{"formula": "4H-SiC", "sg": "P63mc", "case": "Ir on Si's site, 4H polytype, charge -1, spin 1, on the hexagonal site of Si, about Cs symmetry, nucleus: C with 3 Si at 1.84 to 1.85 Å and 1 Ir at 2.04 Å, 2.04 Å from the atom with the most spin", "xc": "PBEsol on HSE06 geometries", "remark": "the ground state is unsure", "isotropic ¹³C hyperfine coupling a [MHz]": 2.40, "axial ¹³C hyperfine coupling b (A∥ = a + 2b) [MHz]": 5.38, "net spin on the atom (in its Voronoi cell) [electrons]": 0.160}
{"formula": "cubic diamond (C)", "case": "complex of a substitutional germanium atom and a substitutional oxygen atom, charge +1, spin 1/2, about Cs symmetry, nucleus: C with 4 C at 1.53 to 1.55 Å, 2.32 Å from the atom with the most spin, mean of 2 alike", "xc": "PBEsol on HSE06 geometries", "isotropic ¹³C hyperfine coupling a [MHz]": 37.3, "axial ¹³C hyperfine coupling b (A∥ = a + 2b) [MHz]": 5.04, "net spin on the atom (in its Voronoi cell) [electrons]": 0.042}